Calculated properties

r2SCAN+U predicts that tetragonal Cs4NpF10 (I4/m) has an enthalpy of formation of -3.1 eV/atom.
r2SCAN+U+rVV10 gives orthorhombic MnF4 (Pnma) a net magnetic moment μ of 0.0 μB/atom.